{"compound": "the reaction IrCp(CO)2* → IrCp(CO)* + CO* on Ir(111) precovered with 5.6 CO per nm²", "system": "1.61 nm² cell", "method": "RPBE//rev-vdW-DF2", "energy of the transition state relative to the gas-phase reactant [eV]": 0.76}
{"compound": "amorphous In-Ga-Zn oxide (In:Ga:Zn = 1:4:1)", "system": "O atom (bonded to 1 In and 2 Ga; 2.89 Å from the defect) at an O vacancy holding two H (charge +2; as one H on metal and a hydroxyl; the missing O was bonded to 1 In, 1 Ga and 1 Zn; nearest metals Ga at 2.0 Å, In at 2.2 Å, Zn at 2.2 Å, Ga at 3.2 Å and Ga at 3.8 Å)", "method": "r2SCAN", "remark": "not checked against measurements; a learned potential made the glass; without the cell's charged background, about 0.2 eV higher per unit of positive charge; with the core hole its sign may differ", "initial-state O 1s binding-energy shift (relative to its element's mean in the defect-free film) [eV]": -0.03, "initial-state O 1s binding-energy shift (relative to the same atom without the defect) [eV]": 0.13}
{"compound": "Ge(100)-(2×1) saturated with coadsorbed OH and H (one of each per dimer, OH in a same-side arrangement along the row)", "system": "etch step (*Ge)2(*GeH)Ge(OH) + HBr(g) → (*Ge)2GeBr(OH) + *GeH2 (HBr breaking the Ge-Ge dimer bond), at the Ge that starts bonded to O at 1.80, Ge at 2.44, Ge at 2.45 and Ge at 2.51 Å, whose 2.51 Å bond breaks, 1.28 nm² cell", "method": "HSE06-D3(BJ)//r2SCAN+rVV10", "remark": "r2SCAN+rVV10 missed its lab check on barriers; a higher saddle may lie on the way; a proton is already shared or passed in the adsorbed state", "activation barrier (from the adsorbed state) [eV]": 1.74}
{"compound": "wurtzite GaN", "space_group": "P63mc", "system": "Li on Ga's site next to Mn on Ga's site, charge +1, spin 1/2, about Cs symmetry, nucleus: Ga with 4 N at 1.93 to 2.02 Å, 3.2 Å from the atom with the most spin, mean of 2 alike", "method": "PBEsol on HSE06 geometries", "remark": "the ground state is unsure; may not be the lowest state of this charge; may be spin-contaminated; the isotropic part lacks core polarization", "isotropic ⁶⁹Ga hyperfine coupling a [MHz]": 57.2, "axial ⁶⁹Ga hyperfine coupling b (A∥ = a + 2b) [MHz]": 5.14}
{"compound": "a-Ga-Zn-O (cation ratio Ga:Zn = 1:2)", "system": "O atom (bonded to 1 Ga and 3 Zn; 2.36 Å from the defect) at an O vacancy holding one H (charge -1; as H on metal; the missing O was bonded to 1 Ga and 2 Zn; nearest metals Zn at 1.5 Å, Ga at 1.6 Å, Zn at 1.9 Å, Ga at 3.2 Å and Zn at 3.2 Å)", "method": "r2SCAN", "remark": "such values missed their lab check; a learned potential made the glass; metals trap two of the electrons, and in HSE06 such forms are almost never as stable as charge +1", "quadrupole coupling C_Q of ¹⁷O [MHz]": -3.58, "field-gradient asymmetry η": 0.77}
{"compound": "a-In-Ga-O (cation ratio In:Ga = 1:1)", "system": "O atom (of a hydroxyl; neighbours In at 2.16 Å (which has 6 O), In at 2.19 Å (6 O), In at 2.40 Å (4 O); H at 0.970 Å; 0.97 Å from the defect) at interstitial H (charge -1; as a hydroxyl; nearest metals In at 2.5 Å, In at 2.5 Å, In at 2.6 Å, In at 2.8 Å and Ga at 3.0 Å)", "method": "LAK ΔSCF on r2SCAN geometries", "remark": "a learned potential made the glass; metals trap two of the electrons, and in HSE06 such forms are almost never as stable as charge +1; includes a lasting rearrangement of the glass; without the cell's charged background, about 0.2 eV higher per unit of positive charge", "core-level O 1s binding-energy shift (relative to its element's mean in the defect-free film) [eV]": 1.83}
{"compound": "hydroxylated anatase TiO2(001) with 4.7×10¹⁴ cm⁻² terminal OH groups", "system": "reaction O-H* + SiH2Cl2 → O-SiH2Cl* + HCl (first ligand exchange), 1.28 nm² cell", "method": "RPBE//r2SCAN+rVV10", "remark": "not checked against measurements", "reaction energy (from the separated reactants to the separated products, at the best site found) [eV]": 0.05}
{"compound": "elementary step BI3* + * → BI2* + I* on Mo(321)", "method": "harmonic transition-state theory on optB88-vdW//rev-vdW-DF2", "remark": "the same calculation in rev-vdW-DF2 missed its lab check on barriers; the saddle is mainly another motion than the bond's breaking; a reactant or product has no intact minimum; further bonds break past the saddle", "log10 of the reaction probability per collision from the gas (300 °C)": 0.0}
{"compound": "rearranged a-Si3N4 slab with NH2 and NH species", "system": "one impact of a neutral 50 eV Ar atom, incident along the normal, on a line that passes 1.32 Å from N 3.1 Å below the top and 1.86 Å from N 2.8 Å below the top, slab at 0 K, depths below the host's highest atom, negative above it", "method": "r2SCAN molecular dynamics", "remark": "the slab is thin for this impact; one trajectory, not a mean; a learned potential made the glass", "depth of the projectile (at 0.8 fs) [Å]": -0.95, "depth of the projectile (at 5 fs) [Å]": -0.30, "depth of the projectile (at 9.2 fs) [Å]": 0.35, "depth of the projectile (at 13.4 fs) [Å]": 0.99, "depth of the projectile (at 17.6 fs) [Å]": 1.63, "depth of the projectile (at 22.9 fs) [Å]": 2.35}
{"compound": "the reaction MoCl5(g) + 9/2 SiH3N(CH3)2(g) → MoSi2(s) + 9/2 CH3NCH2(g) + 5/2 SiCl2(g) + 9 H2(g)", "method": "optB88-vdW//rev-vdW-DF2", "remark": "this method missed its lab check, putting depositions too far uphill", "electronic reaction energy [eV]": 5.64, "reaction free energy with each gas at 1 bar (200 °C) [eV]": -1.87, "reaction free energy with each gas at 1 bar (300 °C) [eV]": -3.19, "reaction free energy with each gas at 1 bar (400 °C) [eV]": -4.52}
{"compound": "gaseous NbCl5(C2H4)⁻", "system": "doublet, anion of: pentachloro(ethylene)niobium", "method": "ωB97X-D3(BJ)", "largest Cl-Nb-Cl angle [degrees]": 179}
{"compound": "aqueous Si-N bond cleavage of Si(NH2)2-NH in the Si(NH2)2NH(SiH2NH)3 ring (silicon nitride cluster model) by water", "system": "3 further explicit waters, in pure water, associative path", "method": "ωB97M-V/SMD//B3LYP-D4", "remark": "this method missed its lab check", "Gibbs energy of the fourth transition state relative to the separated reactants (Si-N breaks, 25 °C) [kJ/mol]": 32.1, "Gibbs energy of the product complex relative to the separated reactants (25 °C) [kJ/mol]": -34.6}
{"compound": "hexagonal silicon carbide", "space_group": "P63mc, hexagonal", "system": "Ta on Si's site at the Si core of the Frank partial of vacancy type, 4H polytype, Burgers vector 1/4[0001], line along ⟨11-20⟩, fault plane (0001), lowest core structure found, one defect per 12.3 Å of line", "method": "r2SCAN", "distance from Ta to its nearest atom (in the bulk, charge +1) [Å]": 2.02, "Löwdin charge of Ta (in the bulk, charge +1) [e]": 1.27}
{"compound": "α-cristobalite SiO2(101) (initially 4.9 F/nm²) after 1.8 (O → 2 F) exchanges per nm²", "system": "1.63 nm² cell", "method": "r2SCAN+rVV10", "shift of the vacuum level from the unmodified surface (against the potential deep in the slab) [eV]": 0.09}
{"compound": "a-Ga-Zn-O (cation ratio Ga:Zn = 2:1)", "system": "O atom (bonded to 1 Ga and 3 Zn at 1.81 to 2.46 Å), defect-free, quenched sample 7", "method": "r2SCAN with semicore states", "remark": "such values missed their lab check; a learned potential made the glass", "quadrupole coupling C_Q of ¹⁷O [MHz]": 3.76}
{"compound": "zinc-blende GaAs", "space_group": "F-43m", "system": "C on As's site next to Si on Ga's site, charge 0, C3v symmetry, atom: the defect's Si, with 1 C and 3 As as neighbours", "method": "r2SCAN", "single-atom (Einstein) wavenumber (stiffest axis, with all other atoms held) [cm-1]": 384, "single-atom (Einstein) wavenumber (middle axis, with all other atoms held) [cm-1]": 325, "single-atom (Einstein) wavenumber (softest axis, with all other atoms held) [cm-1]": 325}
{"compound": "Cu(100) (clean surface)", "system": "Si atom (in Cl2HSi; bonded to H and 2 Cl, and to 4 Cu of the surface) of reacted SiHCl3 (split into Cl2HSi (on Cu) and Cl (on Cu)), coverage 0.99 per nm²", "method": "r2SCAN on r2SCAN+rVV10 geometries", "remark": "other products may be lower", "Bader charge of Si (ground state) [e]": 1.75, "Bader charge of Si (with the core hole, counting its charge) [e]": 0.92, "adsorbate's gain of Bader electrons with the core hole (which overstates the charge transfer)": 1.05}
{"compound": "elementary step BBr2* + * → BBr* + Br* on W(110)", "method": "RPBE//rev-vdW-DF2", "remark": "not checked against measurements", "reaction energy (each species adsorbed separately) [eV]": -1.29}
{"compound": "decomposition of Rh(CH2CHCH2)(CO)2* to Rh(CH2CHCH2)(CO)* + CO* on C2H5-covered Al/Rh-terminated RhAl(110) at 4.0 C2H5/nm²", "system": "1.01 nm² cell", "method": "harmonic transition-state theory on rev-vdW-DF2", "remark": "this method missed its lab check on clean surfaces' barriers; may be too fast, as any rise to the separated fragments isn't counted", "log10 of the reaction probability per collision from the gas (300 °C, if the layer doesn't block it)": 0.0}
{"compound": "HZO", "space_group": "Pc, monoclinic", "system": "Sc-Y pair (Sc_Hf–Y_Zr), polar orthorhombic phase, Hf and Zr in alternate (001) planes, charge -1, spin 1/2, about C1 symmetry, nucleus: O with 1 Hf at 2.04 Å, 1 Sc at 2.16 Å and 1 Zr at 2.16 Å, 2.73 Å from the atom with the most spin", "method": "DD-PBE0 on HSE06 geometries", "remark": "this charge is never the stable one", "isotropic ¹⁷O hyperfine coupling a [MHz]": -7.47, "axial ¹⁷O hyperfine coupling b (A∥ = a + 2b) [MHz]": -8.17, "net spin on the atom (in its Voronoi cell) [electrons]": 0.047}
{"compound": "cubic scandia", "system": "O-site Br (Br_O)", "method": "r2SCAN with HSE06 band edges", "remark": "an unsure finite-size correction; the carriers may be the host's own; a charge may not be stable; the host's gap may be too narrow; this method missed its lab check", "transition level above valence band (+5/+2) [eV]": 0.36, "transition level below conduction band (+5/+2) [eV]": 5.33}
{"compound": "alpha-aluminum oxide", "space_group": "R-3c, rhombohedral", "system": "C-Ge pair (C_Al–Ge_Al), charge 0, C3 symmetry, atom: the defect's C, with 3 O and 1 Al as neighbours", "method": "r2SCAN", "single-atom (Einstein) wavenumber (stiffest axis, with all other atoms held) [cm-1]": 878, "single-atom (Einstein) wavenumber (middle axis, with all other atoms held) [cm-1]": 717, "single-atom (Einstein) wavenumber (softest axis, with all other atoms held) [cm-1]": 714}
{"compound": "t-HfO2:Y (P42/nmc) with 6.25% Y on the cation sublattice and 1.56% charge-compensating V_O on the O sublattice", "system": "clamped to the polar phase's (001) plane at -3% biaxial strain, in its own lowest orientation, one quasi-random Hf30Y2O63 cell", "method": "r2SCAN", "remark": "the same calculation in r2SCAN+rVV10 missed its lab check", "energy relative to the polar Pca21 film [meV per formula unit]": 18.4}
{"compound": "amorphous mixed oxide of indium, gallium and zinc in the atomic proportions 3:2:1", "system": "O atom (bonded to 1 In and 2 Ga; 3.00 Å from the defect) at interstitial H (charge -1; as a hydroxyl; nearest metals Ga at 2.5 Å, In at 2.6 Å, Zn at 2.6 Å, Zn at 3.0 Å and In at 3.1 Å)", "method": "r2SCAN", "remark": "not checked against measurements; a learned potential made the glass; it may ionize in a larger cell; metals trap two of the electrons, and in HSE06 such forms are almost never as stable as charge +1; includes a lasting rearrangement of the glass; without the cell's charged background, about 0.2 eV higher per unit of positive charge; with the core hole its sign may differ", "initial-state O 1s binding-energy shift (relative to its element's mean in the defect-free film) [eV]": 0.15, "initial-state O 1s binding-energy shift (relative to the same atom without the defect) [eV]": 0.06}
{"compound": "bare C54-TiSi2(001)", "system": "surface Ti atom (bonded to H and 8 Si, and to C of the adsorbate; level with the adsorbate-free surface's top heavy atom; one of 2 alike) beside intact adsorbed Ta(NMe2)5, coverage 0.64 per nm²", "method": "PBEsol ΔSCF on r2SCAN+rVV10 geometries", "remark": "its lab check passed, but had no case like this; the thin slab distorts; the surface is metastable, as it has a lower form; its calibration, in a metal, may not carry over; at best metastable, as a reacted form is lower", "core-level Ti 2p3/2 binding energy (from the Fermi level, calibrated to one measured line) [eV]": 453.80}
{"compound": "Si2H6 on tetragonal WSi2(112), Si-terminated, precovered with CH3 (4.8 nm⁻²)", "system": "1.24 nm² cell", "method": "rev-vdW-DF2", "net Bader charge on the adsorbate [e]": 0.00, "work function change on adsorption [eV]": 0.01, "highest harmonic wavenumber of the adsorbate [cm-1]": 2164}
{"compound": "a-Ga-Zn-O (cation ratio Ga:Zn = 1:1)", "system": "Ga atom (bonded to 5 O; 3.16 Å from the defect) at interstitial H (charge -1; as H on metal; nearest metals Zn at 1.6 Å, Zn at 1.7 Å, Ga at 3.2 Å, Ga at 3.2 Å and Ga at 3.5 Å)", "method": "r2SCAN", "remark": "not checked against measurements; a learned potential made the glass; usually not the lowest form at this charge; includes a lasting rearrangement of the glass; without the cell's charged background, about 0.2 eV higher per unit of positive charge; with the core hole its sign may differ", "initial-state Ga 1s binding-energy shift (relative to its element's mean in the defect-free film) [eV]": 0.02, "initial-state Ga 1s binding-energy shift (relative to the same atom without the defect) [eV]": 0.01}
{"compound": "gaseous GeMe3(NH2)", "system": "name: aminotrimethylgermane", "method": "binary-encounter-Bethe (BEB) theory on G0W0 levels//ωB97X-D3(BJ)", "remark": "not checked against measurements", "electron-impact ionization rate coefficient (Maxwellian electrons, kT = 2 eV) [m³/s]": 3.9e-16, "electron-impact ionization rate coefficient (Maxwellian electrons, kT = 3 eV) [m³/s]": 3.2e-15, "electron-impact ionization rate coefficient (Maxwellian electrons, kT = 5 eV) [m³/s]": 2.2e-14, "electron-impact ionization rate coefficient (Maxwellian electrons, kT = 10 eV) [m³/s]": 1.1e-13}
{"compound": "anatase TiO2 (I41/amd) with Ge on 3.12% of the Ti sites (9.1×10²⁰ cm⁻³)", "system": "periodic array of neutral dopants, at the undoped r2SCAN lattice, no spin-orbit coupling", "method": "TASK on r2SCAN geometries", "remark": "not checked against measurements", "shift of the valence band edge on doping (aligned at the host's cores) [eV]": 0.004, "spectral weight kept by the valence band edge [%]": 99, "share of the valence band edge on Ge [%]": 0.0, "shift of the conduction band edge on doping (aligned at the host's cores) [eV]": 0.042, "spectral weight kept by the conduction band edge [%]": 94, "share of the conduction band edge on Ge [%]": 0.0}
{"compound": "gas-phase complex formed between Al(CH3)2Cl and (CH3)2NNH2 before protolysis releases CH4 and leaves Al(CH3N(CH3)NH)(CH3)Cl", "system": "singlet", "method": "ωB97M-V//ωB97X-D3(BJ)", "remark": "not checked against measurements", "enthalpy at 298 K relative to the separated reactants [kJ/mol]": -133.3}
{"compound": "amorphous In-Ga oxide (In:Ga = 1:5)", "system": "Ga atom (bonded to 5 O; 3.11 Å from the defect) at an O vacancy (charge +2; the missing O was bonded to 1 In and 2 Ga; nearest metals Ga at 2.4 Å, Ga at 2.6 Å, In at 2.6 Å, In at 3.0 Å and Ga at 3.1 Å)", "method": "HSE06 on r2SCAN geometries", "remark": "such values missed their lab check; a learned potential made the glass; includes a lasting rearrangement of the glass", "quadrupole coupling C_Q of ⁷¹Ga [MHz]": -13.2}
{"compound": "tetragonal tantalum trialuminide", "space_group": "I4/mmm, tetragonal", "system": "D022 structure, under a constant hydrostatic pressure of 4 GPa, in tension along [001], other stresses relaxed, stress and strain counted from the hydrostatic state", "method": "RPBE", "remark": "past the first instability in r2SCAN", "true tensile stress (at 17.5% tensile strain) [GPa]": 30.0, "true tensile stress (at 20% tensile strain) [GPa]": 31.4, "true tensile stress (at 22.5% tensile strain) [GPa]": 32.2, "true tensile stress (at 25% tensile strain) [GPa]": 32.5, "true tensile stress (at 27.5% tensile strain) [GPa]": 32.4, "true tensile stress (at 30% tensile strain) [GPa]": 32.0}